Boltzmann equation in r2SCAN+rVV10 gives monoclinic Br4 Cr1 Li1 (space group P2/m, #10) a ratio of coherence conductivity κc to total lattice thermal conductivity κL at room temperature (BTE with the r2SCAN functional) of 3.68 % and a r2SCAN Boltzmann-equation mean phonon linewidth relative to frequency at room temperature of 4.54 %.

Boltzmann equation in r2SCAN predicts that PbAl4O7 (space group C2/c) has a ratio of coherence conductivity κc to total lattice thermal conductivity κL at room temperature (BTE with the r2SCAN functional) of 11.85 %, a mode-averaged phonon linewidth normalized by frequency at room temperature with the r2SCAN meta-GGA of 1.5 % and an orientationally averaged κ_lat at room temperature from r2SCAN of 5.01 W m-1 K-1.

Boltzmann equation in r2SCAN predicts that stannite copper zinc germanium sulfide has a ratio of coherence conductivity κc to total lattice thermal conductivity κL at room temperature (BTE with the r2SCAN functional) of 1.78 %, a κL anisotropy (max/min) at room temperature from the r²SCAN phonon BTE of 1.15, a minimum over directions of the lattice thermal conductivity κl at room temperature from r2SCAN Boltzmann transport of 8.39 W m-1 K-1, a r2SCAN Boltzmann-equation mean phonon linewidth relative to frequency at room temperature of 2.40 % and an orientationally averaged κ_lat at room temperature from r2SCAN of 9.2 W m-1 K-1.

Experimentally, GaP (F-43m) has a thermal conductivity of 75.2 W/(m K) (300 K). Boltzmann equation in r2SCAN gives zinc-blende gallium phosphide a ratio of coherence conductivity κc to total lattice thermal conductivity κL at room temperature (BTE with the r2SCAN functional) of 0.39 %, a κL anisotropy (max/min) at room temperature from the r²SCAN phonon BTE of 1.00, a minimum over directions of the lattice thermal conductivity κl at room temperature from r2SCAN Boltzmann transport of 102.09 W m-1 K-1, a r2SCAN Boltzmann-equation mean phonon linewidth relative to frequency at room temperature of 0.59 % and an orientationally averaged κ_lat at room temperature from r2SCAN of 102.1 W m-1 K-1.